First-principles data

compound, symmetry, system, theory, remark, result
monoclinic F8In2Mg3, C2/m, free carriers (electrons), HSE06 + spin-orbit coupling, -, S at carrier concentration 1e+18 cm⁻³ and T = 300 K -578 uV/K; S at carrier concentration 1e+19 cm⁻³ and T = 300 K -381 uV/K; S at carrier concentration 1e+20 cm⁻³ and T = 300 K -194 uV/K; S at carrier concentration 1e+21 cm⁻³ and T = 300 K -57 uV/K
monoclinic As2CuO7Sc, C2, free carriers (electrons), r2SCAN + spin-orbit coupling, "The undoped crystal's own electrons and holes change the coefficient by 10 μV/K or more up to 10¹⁸ per cm³ at 600 K and up to 10¹⁹ at 900 K, and the second set's often at heavier doping and lower temperature too. Those values hang on the gap, and on giving electrons and holes the same relaxation time. r2SCAN usually makes a gap too narrow. HSE06 gives these bands a gap of 2.11 eV", S at carrier concentration 1e+18 cm⁻³ and T = 300 K -398 uV/K; S at carrier concentration 1e+19 cm⁻³ and T = 300 K -208 uV/K; S at carrier concentration 1e+20 cm⁻³ and T = 300 K -66 uV/K
Ba2Zn2ClF7, P21/m, electrons, r2SCAN + spin-orbit coupling, -, S at carrier concentration 1e+18 cm⁻³ and T = 300 K -416 uV/K; S at carrier concentration 1e+19 cm⁻³ and T = 300 K -225 uV/K; S at carrier concentration 1e+20 cm⁻³ and T = 300 K -75 uV/K
full-Heusler GaRu2V, -, free carriers (electrons), HSE06 + spin-orbit coupling, -, S at carrier concentration 1e+18 cm⁻³ and T = 300 K -35 uV/K; S at carrier concentration 1e+19 cm⁻³ and T = 300 K -61 uV/K; S at carrier concentration 1e+20 cm⁻³ and T = 300 K -100 uV/K; S at carrier concentration 1e+21 cm⁻³ and T = 300 K -26 uV/K
trigonal InLaO6W, P-31c, hole transport, HSE06 + spin-orbit coupling, "The holes are so heavy that they may hop rather than move in bands, which the calculation assumes", S at carrier concentration 1e+18 cm⁻³ and T = 300 K 755 uV/K; S at carrier concentration 1e+19 cm⁻³ and T = 300 K 556 uV/K; S at carrier concentration 1e+20 cm⁻³ and T = 300 K 359 uV/K; S at carrier concentration 1e+21 cm⁻³ and T = 300 K 171 uV/K
cubic HfS2, Fd-3m, free carriers (electrons), r2SCAN + spin-orbit coupling, "The undoped crystal's own electrons and holes change the coefficient by 10 μV/K or more up to 10¹⁸ per cm³ at 900 K, and the second set's often at heavier doping and lower temperature too. Those values hang on the gap, and on giving electrons and holes the same relaxation time. r2SCAN usually makes a gap too narrow. HSE06 gives these bands a gap of 1.37 eV", S at carrier concentration 1e+18 cm⁻³ and T = 300 K -420 uV/K; S at carrier concentration 1e+19 cm⁻³ and T = 300 K -229 uV/K; S at carrier concentration 1e+20 cm⁻³ and T = 300 K -80 uV/K; S at carrier concentration 1e+21 cm⁻³ and T = 300 K -25 uV/K
Ca3Ga2P4, C2/c, holes, r2SCAN + spin-orbit coupling, -, S at carrier concentration 1e+18 cm⁻³ and T = 300 K 372 uV/K; S at carrier concentration 1e+19 cm⁻³ and T = 300 K 186 uV/K; S at carrier concentration 1e+20 cm⁻³ and T = 300 K 61 uV/K
SrIn2P2, R-3m, holes, HSE06 + spin-orbit coupling, -, S at carrier concentration 1e+18 cm⁻³ and T = 300 K 332 uV/K; S at carrier concentration 1e+19 cm⁻³ and T = 300 K 152 uV/K; S at carrier concentration 1e+20 cm⁻³ and T = 300 K 44 uV/K
monoclinic P6Pt4Sr, C2/c, free carriers (electrons), HSE06 + spin-orbit coupling, -, S at carrier concentration 1e+18 cm⁻³ and T = 300 K -416 uV/K; S at carrier concentration 1e+19 cm⁻³ and T = 300 K -224 uV/K; S at carrier concentration 1e+20 cm⁻³ and T = 300 K -75 uV/K; S at carrier concentration 1e+21 cm⁻³ and T = 300 K -29 uV/K
CaMgIn4S8, R3m, electrons, HSE06 + spin-orbit coupling, -, S at carrier concentration 1e+18 cm⁻³ and T = 300 K -252 uV/K; S at carrier concentration 1e+19 cm⁻³ and T = 300 K -93 uV/K; S at carrier concentration 1e+20 cm⁻³ and T = 300 K -24 uV/K
rhombohedral Ba2BrCuO2, R-3m, hole transport, r2SCAN + spin-orbit coupling, "The holes are so heavy that they may hop rather than move in bands, which the calculation assumes", S at carrier concentration 1e+18 cm⁻³ and T = 300 K 829 uV/K; S at carrier concentration 1e+19 cm⁻³ and T = 300 K 631 uV/K; S at carrier concentration 1e+20 cm⁻³ and T = 300 K 432 uV/K; S at carrier concentration 1e+21 cm⁻³ and T = 300 K 232 uV/K
NaYGeO4, Pnma, holes, HSE06 + spin-orbit coupling, -, S at carrier concentration 1e+18 cm⁻³ and T = 300 K 697 uV/K; S at carrier concentration 1e+19 cm⁻³ and T = 300 K 498 uV/K; S at carrier concentration 1e+20 cm⁻³ and T = 300 K 300 uV/K; S at carrier concentration 1e+21 cm⁻³ and T = 300 K 112 uV/K
orthorhombic B3LaMgO7, Cmme, hole transport, r2SCAN + spin-orbit coupling, -, S at carrier concentration 1e+18 cm⁻³ and T = 300 K 749 uV/K; S at carrier concentration 1e+19 cm⁻³ and T = 300 K 551 uV/K; S at carrier concentration 1e+20 cm⁻³ and T = 300 K 354 uV/K; S at carrier concentration 1e+21 cm⁻³ and T = 300 K 170 uV/K
triclinic MgO7S2, P-1, free carriers (electrons), HSE06 + spin-orbit coupling, -, S at carrier concentration 1e+18 cm⁻³ and T = 300 K -427 uV/K; S at carrier concentration 1e+19 cm⁻³ and T = 300 K -235 uV/K; S at carrier concentration 1e+20 cm⁻³ and T = 300 K -80 uV/K
tetragonal Cu2O4Zn, I41/amd, free carriers (electrons), r2SCAN + spin-orbit coupling, "The undoped crystal's own electrons and holes change the coefficient by 10 μV/K or more up to 10¹⁹ per cm³ at 600 K and up to 10²⁰ at 900 K, and the second set's often at heavier doping and lower temperature too. Those values hang on the gap, and on giving electrons and holes the same relaxation time. r2SCAN usually makes a gap too narrow. HSE06 gives these bands a gap of 2.26 eV", S at carrier concentration 1e+18 cm⁻³ and T = 300 K -713 uV/K; S at carrier concentration 1e+19 cm⁻³ and T = 300 K -514 uV/K; S at carrier concentration 1e+20 cm⁻³ and T = 300 K -317 uV/K; S at carrier concentration 1e+21 cm⁻³ and T = 300 K -134 uV/K
In7Te10, R32, holes, hybrid DFT (HSE06), -, S at carrier concentration 1e+18 cm⁻³ and T = 300 K 640 uV/K; S at carrier concentration 1e+19 cm⁻³ and T = 300 K 441 uV/K; S at carrier concentration 1e+20 cm⁻³ and T = 300 K 239 uV/K; S at carrier concentration 1e+21 cm⁻³ and T = 300 K -2 uV/K